First-principles data

Calculations on an O-vacancy defect near the SiO2/Si(001) interface, structure 2 (0.3 Å into the amorphous SiO2 from interface 1, total charge 0, reaction: Si-Si + H2O → Si-OH + H-Si) with r2SCAN+rVV10 (remark: one path at one site in one model; the bonds that change differ from those named; not checked against measurements) yield an energy of the reaction-path starting point relative to the neutral site and H2O at infinite separation of -0.70 eV, an apparent reaction barrier measured from the isolated neutral site and gaseous H2O of -0.48 eV and an EFS relative to neutral site + H2O(g) of -2.28 eV.
With HSE06, we obtain for an ordinary near-interface As–As bond in Al2O3/In0.5Ga0.5As(001) (As-terminated substrate) (1.2 Å into the In0.5Ga0.5As from interface 1, the upper As-terminated (001) face of In0.5Ga0.5As against Al2O3, total charge 0, reaction: among the atoms of As-As + H2O, a step that breaks As-Al and O-H and forms As-H) (remark: one path at one site in one model; not checked against measurements) an energy of the reaction-path starting point relative to the neutral site and H2O at infinite separation of -0.05 eV and an EFS relative to neutral site + H2O(g) of -0.50 eV.
With RPBE, we obtain for regular In-O bond near the a-Al2O3/a-InGaZn4O7 interface (2.0 Å into the amorphous InGaZn4O7 from interface 2, total charge 0, reaction: In-O + H2O → In-OH + H-O) (remark: one path at one site in one model; not checked against measurements) an energy of the reaction-path starting point relative to the neutral site and H2O at infinite separation of 1.16 eV and an EFS relative to neutral site + H2O(g) of 1.61 eV.
Calculations on a pristine In–O bond near the a-SiO2/a-InGaZnO4 interface (structural model 2) (0.4 Å into the amorphous SiO2 from interface 1, total charge 0, reaction: In-O + H2O → In-OH + H-O) with HSE06 (remark: one path at one site in one model; the bonds that change differ from those named; an end point may not be fully relaxed; may include a change elsewhere in the stack; the start differs between HSE06 and r2SCAN; not checked against measurements) yield an energy of the reaction-path starting point relative to the neutral site and H2O at infinite separation of -0.19 eV.
Calculations on regular Zn-O bond near the a-HfO2/a-InGaZnO4 interface (0.4 Å into the amorphous HfO2 from interface 1, total charge 0, reaction: Zn-O + H2O → Zn-OH + H-O) with HSE06 (remark: one path at one site in one model; not checked against measurements) yield an energy of the reaction-path starting point relative to the neutral site and H2O at infinite separation of -0.39 eV, an apparent reaction barrier measured from the isolated neutral site and gaseous H2O of 1.03 eV and an EFS relative to neutral site + H2O(g) of -0.62 eV.
With RPBE, we obtain for regular Si-O bond near the a-La2O3/a-SiO2 interface (2.7 Å into the amorphous SiO2 from interface 1, total charge 0, reaction: Si-O + H2O → Si-OH + H-O) (remark: one path at one site in one model; not checked against measurements) an energy of the reaction-path starting point relative to the neutral site and H2O at infinite separation of 1.39 eV and an EFS relative to neutral site + H2O(g) of -0.01 eV.
With HSE06, we obtain for regular Ga-O bond near the a-HfO2/a-InGa3Zn2O8 interface (1.6 Å into the amorphous InGa3Zn2O8 from interface 2, total charge 0, reaction: Ga-O + H2O → Ga-OH + H-O) (remark: one path at one site in one model; not checked against measurements) an energy of the reaction-path starting point relative to the neutral site and H2O at infinite separation of -0.13 eV, an apparent reaction barrier measured from the isolated neutral site and gaseous H2O of 2.07 eV and an EFS relative to neutral site + H2O(g) of 0.07 eV.
With r2SCAN, we obtain for a regular Al-O bond near the interface of Al2O3 on Al0.25Ga0.75N(0001) (1.6 Å into the amorphous Al2O3 from interface 1, the Ga face, (0001), of Al0.25Ga0.75N against Al2O3, total charge 0, reaction: among the atoms of Al-O + H2O, a step that breaks Ga-O, O-Al, O-Al, Al-O and O-H and forms Ga-O, Al-O, O-H, O-Al, Al-O, Al-O and Al-O) (remark: one path at one site in one model; not checked against measurements) an energy of the reaction-path starting point relative to the neutral site and H2O at infinite separation of 1.33 eV and an EFS relative to neutral site + H2O(g) of 0.69 eV.
With RPBE, we obtain for an O vacancy near the interface of monoclinic HfO2(001) on amorphous SiO2 (2.2 Å into the amorphous SiO2 from interface 1, total charge 0, reaction: Si-Si + H2O → Si-OH + H-Si) (remark: one path at one site in one model; an end point may not be fully relaxed; may include a change elsewhere in the stack; not checked against measurements) an energy of the reaction-path starting point relative to the neutral site and H2O at infinite separation of 0.17 eV and an EFS relative to neutral site + H2O(g) of -0.62 eV.
Calculations on a regular Si-Si bond near the interface of SiO2 on Si0.75Ge0.25(001) strained to Si (1.6 Å into the Si0.75Ge0.25 from interface 1, total charge 0, reaction: among the atoms of Si-Si + H2O, a step that breaks Si-Si and O-H and forms Si-O, Si-H and Si-O) with r2SCAN (remark: one path at one site in one model; not checked against measurements) yield an energy of the reaction-path starting point relative to the neutral site and H2O at infinite separation of -0.28 eV and an EFS relative to neutral site + H2O(g) of -0.01 eV.
Calculations on regular Al-O bond near the a-Al2O3/a-SiO2 interface (0.6 Å into the amorphous Al2O3 from interface 1, total charge 0, reaction: Al-O + H2O → Al-OH + H-O) with r2SCAN+rVV10 (remark: one path at one site in one model; the bonds that change differ from those named; an end point may not be fully relaxed; not checked against measurements) yield an energy of the reaction-path starting point relative to the neutral site and H2O at infinite separation of -1.41 eV.
Calculations on a regular C-C bond near the interface of SiO2 on the polar faces of 4H-SiC (model 4) (1.1 Å into the 4H-SiC from interface 1, the Si face, (0001), of 4H-SiC against SiO2, total charge 0, reaction: C-C + H2O → C-OH + H-C) with RPBE (remark: one path at one site in one model; not checked against measurements) yield an energy of the reaction-path starting point relative to the neutral site and H2O at infinite separation of 0.80 eV, an apparent reaction barrier measured from the isolated neutral site and gaseous H2O of 4.26 eV and an EFS relative to neutral site + H2O(g) of 2.64 eV.